Al2Ga3InN6 (R3, #146), -1.5% biaxial strain in the (0001) plane by HSE06@PBE -> calculated smallest direct gap 3.429 eV
BeGeP2 (I-42d, #122), +3% uniaxial strain along [001], other dimensions held by GGA-PBEsol -> lowest optical-branch frequency at the BZ center (negative for an imaginary mode) 134.3 cm-1
cubic Li3Bi (Fm-3m), -2.25% uniaxial strain along [111], other dimensions held by GGA-PBEsol -> orientationally averaged effective hole mass (harmonic average) 0.186 m_0, energy difference ΔE with respect to the unstrained lattice 3.097 meV per atom, stress along the uniaxial loading direction (positive for tension) -2.175 GPa
PbSe2Ta (P-6m2, #187), -3% uniaxial strain along [11-20], other dimensions held by r²SCAN -> calculated energy gap 0.00 eV; vs experimental value: unstrained PbSe2Ta (P-6m2): band gap = 0 eV (a metal, no gap)